{"formula": "CdMgS2", "sg": "P3m1", "xc": "r2SCAN+rVV10", "frequency of the lowest Γ-point optical mode (negative values denote imaginary frequencies) [cm^-1]": 62.10}